When NbPtAl2 in P4/mmm ([001] axis strained uniaxially by -0.75%) is calculated with HISS, the calculated E_g is 0.00 eV.
When Mg2NbPd3 in P4/mmm (+1% biaxial strain in the (100) plane) is calculated with MACE-MPA-0 (machine-learned potential) (remark: without LO-TO splitting), the highest-frequency Γ mode without LO–TO splitting is 263 1/cm.
When Ni3Sn in I4/mmm is calculated with SOGGA, the softest optical mode frequency at q = 0 (negative if unstable) is 165.9 1/cm.
When Ag2BiAsO6 in C2 is calculated with r2SCAN meta-GGA, the lattice parameter along the a axis is 5.380 Å, the cell parameter along the b axis is 9.152 Å, the cell parameter along the c axis is 6.172 Å, the D_calc is 7.200 g/cm³, the ⟨d_NN⟩ is 1.974 Å and the ∠(a, c) of the conventional cell is 115.3 degrees.